{"compound": "InAuAs2", "space_group": "C2/m", "system": "(010) surface, 5.5 Å film", "method": "PBEsol", "remark": "doubtful", "D(E) averaged from about 0.2 eV below to about 0.2 eV above EF [states/eV per atom]": 0.366}
{"compound": "chalcopyrite silver gallium diselenide", "space_group": "I-42d", "system": "iron substitutional on gallium, 25% Fe-doped", "method": "HSE06", "a [Å]": 6.015, "lattice parameter c [Å]": 11.09, "average distance from the impurity site to the 4 nearest atoms [Å]": 2.413, "per-atom volume change ΔV/V0 [%]": -0.212}
{"compound": "intermetallic MgScZr2", "space_group": "Pmm2", "system": "neutral antisite magnesium on the scandium sublattice, cell size N_atoms = 32", "method": "LDA", "D(E) averaged from about 0.4 eV below to about 0.4 eV above EF [states/eV per atom]": 1.122}
{"compound": "Br2ClIn", "space_group": "P1", "system": "2D slab, 2-layer-thick film", "method": "rVV10", "EA [eV]": 4.88}
{"compound": "CuSiO3", "space_group": "Pmma", "system": "Ge substituting for O (2-fold site), 1 in 24", "method": "PBEsol", "remark": "not the ground state; doubtful: it includes the strain energy of another functional's geometry", "energy of substitution [eV]": 6.44}
{"compound": "AlHO3Sr2", "space_group": "I4mm", "method": "HSE06", "calculated largest spacing between adjacent energy levels near the Fermi level [eV]": 5.247, "calculated electronic gap between occupied and empty levels [eV]": 5.247}
{"compound": "Cd2HgO3 (cadmium mercury oxide)", "space_group": "Imm2", "method": "PBEsol", "bulk modulus K [GPa]": 102}
{"compound": "SrLa2Ag", "space_group": "P4mm", "system": "(110) surface, 10.6 Å film", "method": "r2SCAN+D3(BJ)-ATM+SOC", "surface energy per unit area [J m-2]": 0.72}
{"compound": "WMo3Se4Te4", "system": "neutral Te vacancy (site 2 of 4) in a sheet, 72-atom cell", "method": "LDA", "remark": "doubtful", "EA [eV]": 4.76}
{"compound": "MgZnO2", "space_group": "Pmma", "system": "(100) surface, 19.1 Å film", "method": "LDA", "EA [eV]": 3.14}
{"compound": "NpSbTe", "space_group": "P4/nmm", "system": "neutral vacant neptunium site, vs. pure elements, 24 atoms/cell", "method": "r2SCAN", "remark": "doubtful: it includes the strain energy of another functional's geometry", "formation energy E_f [eV]": 3.96}
{"compound": "Br6GeMn2", "space_group": "C2/m", "system": "2D slab, 1L", "method": "vdW-DF-C09", "calculated VBM–CBM gap [eV]": 1.56}